Calculated properties

Within r2SCAN, AlTi6GeN4 (space group P-6m2) (no spin) is found to have a formation energy of -1.5 eV/atom.
tetragonal KAg2SbS4 (space group I-42m, tetragonal) was studied in HSE06, where its lowest antisite pair formation energy equals 0.96 eV.